Computed values

Q: What does r²SCAN give for Si3N4 [P63/m] (β-Si3N4-type structure, in hydrostatic tension)?
A: The effective elastic constant of the slowest sound wave at a mean linear strain of 12% is 85.8 GPa.